Compound & System & Functional & Remark & Switching barrier [meV per formula unit] \\
\hline
Ce-substituted Pca2₁ ZrO$_{2}$, 6.25% of cation sites & (001) film, ε$_{xx}$ = ε$_{yy}$ = -3%, single SQS cell (Zr$_{30}$Ce$_{2}$O$_{64}$), lowest unconstrained switching pathway found, 32 f.u. switched & HSE06 on r2SCAN+rVV10 geometries & not checked against measurements; the path passes a structure below both polar states & 37.4 \\